DFT results

compound; symmetry; method; remark; alloy formation enthalpy from the Pm-3m parent compounds TiCo and AlCo [meV per atom]
Al1 Co2 Ti1; P4/mmm, No. 123; MS2; doubtful: it includes the strain energy of another functional's geometry; -40.55